DFT results

Task: estimate the r²SCAN result for the (0001) surface of Ti2Pt3B6 (space group R-3m).
Answer: surface energy per unit area 1.64 J m⁻²

Task: estimate the r²SCAN result for the (11-24) face of MnIrGa intermetallic (space group P6$_3$/mmc, #194).
Answer: surface energy per unit area 1.50 J m⁻²

Q: What does r²SCAN give for the (2-1-12) face of sodium scandium sulfide Na$_2$Sc$_6$S$_9$ (space group P-31m, #162)?
A: The surface energy per unit area is 0.53 J m⁻².

Task: estimate the r²SCAN+U result for the (0001) face of beryllium nickel aluminum oxide BeNiAl$_4$O$_8$ (space group R-3m, #166) (remark: may be polar).
Answer: surface energy per unit area 2.20 J m⁻²

Q: What does r²SCAN give for the (110) surface of Ni3Si (space group Pm-3m) (no spin)?
A: The surface energy per unit area is 2.55 J m⁻².

Task: estimate the r²SCAN result for the (10-12) face of hexagonal Laves phase HfAl$_2$.
Answer: surface energy per unit area 1.91 J m⁻²

Task: estimate the r²SCAN result for the (105) face of As6 Be1 Si3 Zn2 (space group I-42d, #122) (remark: may be polar).
Answer: surface energy per unit area 0.90 J m⁻²

Task: estimate the r²SCAN result for the (01-12) face of Sc$_3$Pd$_2$Pt$_6$Sn$_4$ intermetallic (space group R-3m, #166).
Answer: surface energy per unit area 0.95 J m⁻²

Q: What does r²SCAN give for the (10-11) surface of GeSi (space group P-3m1)?
A: The surface energy per unit area is 1.25 J m⁻².

Q: What does r²SCAN+rVV10 give for the (011) face of yttrium actinium selenide YAcSe$_3$ (space group Cmcm, #63)?
A: The surface energy per unit area is 0.70 J m⁻².

Q: What does r²SCAN give for the (11-2) face of Be2 Mg1 O8 P2 (space group C2/c, #15)?
A: The surface energy per unit area is 0.65 J m⁻².

Q: What does r²SCAN+rVV10 give for the (114) face of Pt$_2$NiAl intermetallic (space group I4/mmm, #139)?
A: The surface energy per unit area is 2.36 J m⁻².

Q: What does r²SCAN give for the (0001) face of epsilon-NiIn (space group P6/mmm, #191) (non-spin-polarized)?
A: The surface energy per unit area is 1.24 J m⁻².

Task: estimate the GGA-PBEsol result for the (101) surface of Ta5C3N3 (space group C2/m).
Answer: surface energy per unit area 1.54 J m⁻²

Task: estimate the r²SCAN result for the (0001) face of r-boron nitride (space group R3m, #160).
Answer: surface energy per unit area 0.06 J m⁻²

Q: What does r²SCAN give for the (10-11) surface of Sm2BiSb (space group P63/mmc)?
A: The surface energy per unit area is 0.90 J m⁻².

Q: What does r²SCAN give for the (170) face of LaPtIn$_2$ intermetallic (space group Cmcm, #63)?
A: The surface energy per unit area is 0.94 J m⁻².

Q: What does r²SCAN give for the (105) surface of SrCa2SnTe4 (space group I4/mmm)?
A: The surface energy per unit area is 0.40 J m⁻².

Task: estimate the r²SCAN result for the (101) surface of Y6HfTcSi8O28 (space group P1) (remark: may be polar).
Answer: surface energy per unit area 1.16 J m⁻²

Q: What does r²SCAN+rVV10 give for the (01-12) surface of CaC2S2O6F6 (space group R-3)?
A: The surface energy per unit area is 0.14 J m⁻².

Task: estimate the r²SCAN result for the (0001) face of calcium beryllium zinc antimonide Ca$_7$BeZn$_{16}$Sb$_{16}$ (space group P3m1, #156).
Answer: surface energy per unit area 0.35 J m⁻²

Task: estimate the r²SCAN result for the (111) face of HfIr intermetallic (space group Cmcm, #63).
Answer: surface energy per unit area 2.06 J m⁻²

Q: What does r²SCAN give for the (10-12) surface of LaPd4B (space group P6/mmm)?
A: The surface energy per unit area is 1.40 J m⁻².

Q: What does r²SCAN give for the (10-14) face of calcium tantalum nitride CaTaN$_2$ (space group R-3m, #166)?
A: The surface energy per unit area is 0.98 J m⁻².